Calculated properties

compound & case & method & remark & log10 k (k in s⁻¹) at 100 °C & log10 k (k in s⁻¹) at 200 °C & log10 k (k in s⁻¹) at 300 °C & log10 k (k in s⁻¹) at 400 °C \\
\hline
a-SiO$_{2}$ surface, OH coverage 4.1 nm⁻² & reaction O-H* + O-NbCl4* → (O)2NbCl3* + HCl (later ligand exchange; following O-H* + NbCl5 → O-NbCl4* + HCl; the grafted Nb is bonded to one O and one OH of the surface), 1.45 nm² surface cell & transition-state theory on rev-vdW-DF2//r2SCAN+rVV10 & r2SCAN+rVV10 missed its lab check on barriers; a higher saddle may lie on the way; one patch of a glass that a learned potential made; the products lie above the transition state & 6.3 & 7.6 & 8.4 & 9.0 \\